Q: What does PBEsol + Landauer transport give for the Σ11 (441)/(-2-25)[1-10] asymmetric tilt grain boundary in bcc W (remark: the same calculation in r2SCAN missed its lab check)?
A: The area-normalized resistance is 1.60 fΩ m², the mean reflection coefficient for electrons arriving from the (441) grain is 58.7 %, the mean reflection coefficient for electrons arriving from the (-2-25) grain is 60.1 % and the area-normalized Landauer conductance is 0.3705 ×10¹⁵ S/m².

Q: What does LAK + Landauer transport give for the asymmetric 72° grain boundary (13 -9 -4 1)/(-12 5 7 9) in hcp Ru (remark: the same calculation in r2SCAN missed its lab check)?
A: The area-normalized resistance is 0.786 fΩ m², the mean reflection coefficient for electrons arriving from the (13 -9 -4 1) grain is 52.5 %, the mean reflection coefficient for electrons arriving from the (-12 5 7 9) grain is 57.3 % and the area-normalized Landauer conductance is 0.6984 ×10¹⁵ S/m².

Q: What does PBEsol + Landauer transport give for the fcc iridium (111) junction containing 6.9 silicon atoms per square nanometre at the interface (listed from the bottom up, close-packed rows parallel, the two leads aligned) (remark: the same calculation in r2SCAN missed its lab check on sharp joins of pure metals; an idealized interface)?
A: The area-normalized resistance is 0.623 fΩ m², the average probability of electron reflection is 54.1 % and the area-normalized Landauer conductance is 0.8693 ×10¹⁵ S/m².

Q: What does LAK + Landauer transport give for the CsCl-type NiAl Σ75 (3 -4 0)/(2 -11 10) asymmetric grain boundary (θ = 52.2°) with N solute atoms (lowest arrangement found, 3.25 solute atoms per nm²) (remark: the same calculation in r2SCAN missed its lab check on pure metals' clean boundaries; may depend on the cell's size; may not be converged)?
A: The area-normalized resistance is 1.07 fΩ m², the mean reflection coefficient for electrons arriving from the (3 -4 0) grain is 52.3 %, the mean reflection coefficient for electrons arriving from the (2 -11 10) grain is 52.8 % and the area-normalized Landauer conductance is 0.4888 ×10¹⁵ S/m².

Q: What does r2SCAN + Landauer transport give for the Σ17 (334)[1-10] symmetric tilt grain boundary in CsCl-type IrAl (remark: this method missed its lab check on pure metals' clean boundaries; may not be converged)?
A: The area-normalized resistance is 9.46 fΩ m², the average probability of electron reflection is 74.6 % and the area-normalized Landauer conductance is 0.07881 ×10¹⁵ S/m².

Task: estimate the PBEsol + Landauer transport result for the Σ75 (7-51)[11-2] symmetric tilt grain boundary in CsCl-type RuAl (remark: the same calculation in r2SCAN missed its lab check on pure metals' clean boundaries; its magnetic state is unsure).
Answer: area-normalized resistance 1.00 fΩ m², average probability of electron reflection 57.7 % and area-normalized Landauer conductance 0.5768 ×10¹⁵ S/m²

Task: estimate the PBEsol + Landauer transport result for the asymmetric 34.3° tilt grain boundary about [110], (-6 6 5)/(1 -1 -3) in fcc Cu (remark: the same calculation in r2SCAN missed its lab check; may depend on the cell's size; may not be converged).
Answer: area-normalized resistance 0.178 fΩ m², mean reflection coefficient for electrons arriving from the (-6 6 5) grain 15.7 %, mean reflection coefficient for electrons arriving from the (1 -1 -3) grain 17.7 % and area-normalized Landauer conductance 0.9361 ×10¹⁵ S/m²